Simulation summary

* beta-carborundum: PBEsol (remark: doubtful: it includes the strain energy of another functional's geometry) ΔE relative to P-6m2 -561.3 meV/atom